Formula	Method	Remark	Singlet–triplet gap (E_S − E_T) [kJ mol⁻¹]
gaseous MoHCpCl2	r2SCAN-D4//ωB97X-D3(BJ)	the singlet is spin-contaminated, so the true gap may be twice this	10.5